Within HSE06 on r2SCAN geometries, an O atom (bonded to 4 In at 2.10 to 2.22 Å) in amorphous In-Zn-O with In:Zn = 5:1 (defect-free, melt-quenched sample 4) (remark: such values missed their lab check; a learned potential made the glass; the sign means little, as η is near 1) is found to have a ¹⁷O QCC (C_Q) of 1.79 MHz.
dissociation of adsorbed Co(CH₃CH(CH₃)NC(CH₃)NC(CH₃)CH₃) into adsorbed Co and adsorbed CH₃CH(CH₃)NC(CH₃)NC(CH₃)CH₃ on Co/Si-terminated CoSi(100) was studied in harmonic transition-state theory on rev-vdW-DF2 (remark: this method missed its lab check on barriers; the path may rise further; only an estimate, as no saddle converged), where its log10 k_fwd (s⁻¹) at 200 °C equals 2.1, its log10 k_fwd (s⁻¹) at 300 °C equals 4.0, its log10 k_fwd (s⁻¹) at 400 °C equals 5.4 and its log10(k_rev/s⁻¹) at 300 °C, per site at unit coverages equals 8.5.
Co on B's site in BN (F-43m) (charge +1, spin 1/2, about Cs symmetry, nucleus: N with 4 B at 1.54 to 1.57 Å, 3.97 Å from the atom with the most spin) was studied in PBEsol on HSE06 geometries, where its isotropic hyperfine parameter A_iso of ¹⁴N equals 4.68 MHz, its dipolar hyperfine coupling T of ¹⁴N (A∥ = A_iso + 2T) equals 1.15 MHz, its ¹⁴N nuclear quadrupole coupling constant equals -0.26 MHz and its N↑ − N↓ in the atom's Voronoi cell equals 0.018 electrons.
an isolated pair of neutral Lu and Ta atoms (lowest electronic state found, relative to the separate atoms) was studied in scalar-relativistic r2SCAN (remark: not checked against measurements), where its interaction potential at an internuclear distance of 0.9 Å equals 429.0 eV and its interaction potential at an internuclear distance of 1 Å equals 253.1 eV.
Within DFT (r2SCAN), an O atom (bonded to 3 In and 1 Ga at 1.90 to 2.29 Å) in amorphous In-Ga-O with In:Ga = 1:1 (defect-free, melt-quenched sample 8) (remark: such values missed their lab check; a learned potential made the glass) is found to have a ¹⁷O QCC (C_Q) of 2.32 MHz and a quadrupole asymmetry parameter η of 0.27.
the reaction Al(N(CH3)2)F2* → AlF2* + N(CH3)2* on Al/Ru-terminated RuAl(110) was studied in RPBE//rev-vdW-DF2, where its activation energy (E_a) relative to the adsorbed reactant state equals 0.71 eV and its E_TS − E(gas-phase reactant) equals -0.39 eV.
the reaction cyclo[CCHCHCHCH]* → cyclo[CCCHCHCH]* + H* on Si/Ti-terminated Ti5Si3(0001) was studied in r2SCAN+rVV10//rev-vdW-DF2 (remark: not checked against measurements; run without spin, with rev-vdW-DF2's change with spin added; the program warned about an electronic state), where its reaction energy E_rxn, non-interacting separate adsorbates equals -1.73 eV.
Within r2SCAN+rVV10, a 3-atom Zn cluster on Ta(110) (lowest flat-lying form) is found to have a min. d(Zn–Zn), intracluster of 2.66 Å, a distance to the nearest surface Ta atom of 2.64 Å, a cluster charge by Bader (QTAIM) partitioning of -0.78 e, a Σm_Hirshfeld over the cluster atoms (spin only) of 0.0 Bohr magnetons and a cluster adhesion energy referenced to the unrelaxed gas-phase cluster in its supported shape (positive means bound) of 5.98 eV.
Within rev-vdW-DF2//r2SCAN+rVV10, the reaction O-H* + Si(OMe)4 + MeNH2 → O-Si(OMe)3* + MeOH + MeNH2 (first ligand exchange) on α-cristobalite SiO2(101) with 4.9 single silanols per nm² (1.63 nm² cell) (remark: r2SCAN+rVV10 missed its lab check on barriers) is found to have an E_act from the largest minimum-to-saddle rise of 0.38 eV, a TS energy relative to isolated reactants of -1.37 eV, a reverse energy barrier, maximum climb from a local minimum to a saddle point of 0.77 eV and an effective barrier with desorption included (largest climb from any state to a later one along the reaction path) of 1.48 eV.
Within r2SCAN-D4//ωB97X-D3(BJ), the product complex of the gas-phase ligand exchange Nb(N(CH3)2)5 + AlH(CH3)2 → NbH(N(CH3)2)4 + Al(N(CH3)2)(CH3)2 (spin singlet) (remark: not checked against measurements) is found to have an enthalpy relative to the separated reactants at 298 K of -156.2 kJ mol⁻¹.
Within r2SCAN+rVV10, a surface Ir atom (bonded to 9 Ir, and to C of the adsorbate; level with the adsorbate-free surface's top heavy atom) beside the adsorbed product of the step C5H5* → C5H4* + H* (earlier: Cp is adsorbed alone) on bare Ir(111) (coverage 0.98 per nm²) (remark: the product may have lower forms) is found to have an Ir-Ir bond length (min) of 2.62 Å, an Ir-Ir bond length (max) of 2.86 Å and an interatomic distance of the Ir-C bond (substrate to adsorbate) of 2.08 Å.
one additional C atom incorporated in an amorphous WN matrix (avg. over cells, w/o ZPE) was studied in RPBE on rescaled r2SCAN geometries (remark: not checked against measurements; a most stable site has a host atom moved to another place, and a lower one may have been missed; a lower path may have been missed; a cell of the glass isn't fully settled; the settled glass's own saddles weren't calculated, which makes the barrier unsure; an unconverged hop may be higher; for H in metallic glasses such barriers are mostly above the measured ones; a learned potential made the glass), where its diffusion energy barrier equals 3.15 eV.
Within DFT (PBEsol), the band of the symmetric N-H stretch of weakly hydrogen-bonded NH2 bonded to Si (one mode per cell) at the reacting site before the step N-H* + SiMe3(NMe2) → N-SiMe3* + HNMe2 on amorphous Si3N4 with 4.3 NH2 and 4.3 NH per nm² (1.2 nm² cell) (remark: one small patch, and a learned potential made the glass) is found to have a mean bond length ⟨r⟩ of the stretching bonds of 1.030 Å.
The band of the skeletal bend at C bonded to two C, O and Ru (mixed with the rock of CH3 bonded to C; the 2nd highest in wavenumber of 4 such; one mode per cell) at the reacting site after the step Cu(acac)2 → Cu(acac)* + acac* on clean Ru(0001) (cell area 1.0 nm²) was studied in r2SCAN+rVV10 (remark: such values missed their lab check in r2SCAN+rVV10; the product may have lower forms), where its band position (harmonic approximation) equals 499 cm^-1 and its harmonic frequency with H replaced by D equals 460 cm^-1.
Within DFT (r2SCAN), interstitial H near the interface of GeO2 on Ge(111) (2.9 Å into the Ge from interface 1, bonded to 1 Ge at charge +1, bonded to 1 Ge at charge -1) (remark: one site in one model; its depth differs with its charge; the same calculation in HSE06 missed its lab check) is found to have a defect level (+1/0) above E_V of germanium of 0.18 eV.
the Si₂H₆* → 2 SiH₃* step on MoSi₂(112) (tetragonal, Si-terminated) at an Cl precoverage of 4.8 atoms per nm² (surface cell area 1.24 nm²) was studied in rev-vdW-DF2 (remark: not checked against measurements; the surface itself rearranges; the layer rearranges into a higher form than its reference, and a lower one may exist), where its reaction energy E_rxn, non-interacting separate adsorbates equals -0.36 eV.
Within DFT (r2SCAN), CuI (F-43m) (in tension along [111], other stresses relaxed) (remark: this method missed its lab check; the functionals may not fail in the same way) is found to have a tensile σ_ideal (first true-stress peak) of 6.95 GPa and an ideal strength to Young's modulus ratio of 0.117.
Os on Ga's site in wurtzite GaN (P63mc) (charge 0, spin 1/2, about Cs symmetry, nucleus: Os with 4 N at 1.98 to 2.07 Å, part of the defect and with the most spin) was studied in PBEsol on HSE06 geometries (remark: transition-metal guests' couplings missed their lab check; the orbital term is left out, and may be large; the isotropic part lacks core polarization), where its ¹⁸⁹Os anisotropic hyperfine parameter b (A_∥ = a + 2b) equals 84.6 MHz.
gaseous SnMe3(OCH2CF3) (name: trimethyl(2,2,2-trifluoroethoxo)tin) was studied in binary-encounter-Bethe (BEB) theory on G0W0 levels//ωB97X-D3(BJ) (remark: not checked against measurements), where its electron kinetic energy at the ionisation cross-section peak (E_peak) equals 84 eV.
the polar Pca2₁ phase of Hf₀.₅Zr₀.₅O₂ with 6.25 cat.% Sc and Cl on 3.12% of anion sites (unstressed, one Hf₁₅Zr₁₅Sc₂O₆₂Cl₂ SQS, +P to −P along the lowest unconstrained path located, 32 f.u. switched) was studied in HSE06 on r2SCAN+rVV10 geometries (remark: not checked against measurements), where its energy barrier to polarisation reversal, ΔE_b equals 51.6 meV per formula unit.
Within binary-encounter-Bethe (BEB) theory on Hartree-Fock orbitals with an ωB97M-V threshold, gaseous Co(CO)2(NO)(NMe3) (name: dicarbonyl(nitrosyl)(trimethylamine)cobalt) (remark: not checked against measurements; its ionization threshold is unsure; spin-contaminated) is found to have a total ionisation cross section σ_ion for 50 eV electrons of 17.5 Å², a total ionisation cross section σ_ion for 70 eV electrons of 19.7 Å², a total ionisation cross section σ_ion for 100 eV electrons of 20.2 Å², a total ionisation cross section σ_ion for 200 eV electrons of 17.4 Å², a total ionisation cross section σ_ion for 500 eV electrons of 11.0 Å² and a total ionisation cross section σ_ion for 1000 eV electrons of 6.90 Å².
Within r2SCAN + one-dimensional multiphonon theory with HSE06 coupling, an Os_Sn center in tetragonal rutile stannic oxide (total spin moment of 3 μB in the +1 charge state and 2 μB in the 0 charge state) (remark: such values missed their lab check badly, and real capture can be far faster) is found to have an electron capture cross-section σ_n at 300 K via direct multiphonon emission, defect charge q = +1 before capture of 2.6e-15 cm².
An H atom (neighbours In at 1.85 Å (which has 5 O), In at 1.87 Å (4 O); nearest O at 2.34 and 2.46 Å) at interstitial H (charge -1; as H on metal; nearest metals In at 1.8 Å, In at 1.9 Å, In at 2.7 Å, In at 3.0 Å and Zn at 3.2 Å) in amorphous 3:2:1 indium-gallium-zinc oxide was studied in HSE06 on r2SCAN geometries (remark: such values missed their lab check, which had only other elements; a learned potential made the glass; usually not the lowest form at this charge), where its ²H C_Q equals 0.066 MHz and its quadrupole asymmetry parameter η equals 0.34.
Within DFT (r2SCAN), a defect pair of a sulfur atom occupying a carbon lattice site and a vanadium atom occupying a silicon lattice site in 4H-silicon carbide (4H, q = 0, Cs (nearly C_3v)) is found to have a mean separation of the defect's sulfur atom from 3 neighbouring silicon atoms of 2.169 Å and a net spin magnetic moment of 3 Bohr magnetons.